Calculated properties

Compound, Case, Functional, Remark, Result
non-crystalline Si3N4 with 4.3 surface NH2 and 4.3 surface NH per square nanometer, "reaction [CHO2]* + Ru(EtCp)2 → EtCp* + [CHO2]Ru(EtCp) (Ru(EtCp)2 = bis(ethylcyclopentadienyl)ruthenium) at a full inhibitor layer of HCOOH (bound by HCOOH + NH2* → CHO2* + NH3; 4.3 per nm²), 1.16 nm² cell", HSE06-D3(BJ)//r2SCAN+rVV10, not checked against measurements; its edge-sharing tetrahedra may be unusually reactive; one patch of a glass that a learned potential made; the slab has a lower form, reaction energy (from the separated reactants to the adsorbed products) 2.33 eV; reaction energy (from the separated reactants to the separated products) 3.16 eV
V_O in amorphous In-Ga-Zn-O (In:Ga:Zn = 2:3:1 at. ratio), 174-atom sample no. 8, HSE06 + transition-state theory with r2SCAN prefactors, a learned potential made the glass; not checked against measurements; corrected for the glass's own relaxation, "log10 of the defect's diffusivity in cm²/s (at 100 °C, Fermi level at the conduction band minimum, with trapping at charge 0) -16.6; log10 of the defect's diffusivity in cm²/s (at 200 °C, Fermi level at the conduction band minimum, with trapping at charge 0) -13.5; log10 of the defect's diffusivity in cm²/s (at 300 °C, Fermi level at the conduction band minimum, with trapping at charge 0) -11.5; log10 of the defect's diffusivity in cm²/s (at 400 °C, Fermi level at the conduction band minimum, with trapping at charge 0) -10.2"
"hydroxylated monoclinic ZrO2(-111), with 4.5 bridging OH per nm², after replacing 3.0 OH per nm² by Br", 1.33 nm² cell, r2SCAN+rVV10, from a provisional projection, mean ICOHP of the intact back bonds to O before the modification (surface Zr bonded to 1 Br of the added atoms) -3.92 eV; mean ICOHP of the intact back bonds to O after the modification (surface Zr bonded to 1 Br of the added atoms) -4.05 eV
anatase TiO2 with 3 Ga for Ti and 3 Ta for Ti in 8 formula units, "one quasi-random cell, stress-free, space group P1", r2SCAN+rVV10, not checked against measurements, mean bond length of Ta 1.964 Å; effective coordination number of Ta 5.7; mean bond length of Ti 1.935 Å; effective coordination number of Ti 5.6; mean bond length of Ga 1.892 Å; effective coordination number of Ga 4.4